First-principles data

Compound, Symmetry, System, Functional, Calculated smallest direct gap [eV]
PbScO2Cl, "I4mm, tetragonal", -, hybrid DFT (HSE06), 4.500
ordered PbS0.2Se0.6Te0.2, "I4mm, tetragonal", -, WC, 0.272
ScNa2AsS4, "P2/m, monoclinic", fixed Na2ScSbS4 cell, AK13, 2.312
Rb2AsF5, "I4mm, tetragonal", -, DD-PBE0, 9.311
Mg4GeSe5, "I4/m, tetragonal", "under biaxial strain of +1.5% in the (001) plane, other dimensions fixed", DFT (r2SCAN), 1.524
MoN2, "P6_3/mmc, hexagonal", [11-20] axis strained uniaxially by +1.2%, r²SCAN+rVV10, 1.290
CuKSe, "Cmcm, orthorhombic", -, DFT-PBEsol, 1.954
NbKO3, "Amm2, orthorhombic", +0.8% biaxial strain parallel to (010), DD-r²SCANH, 5.015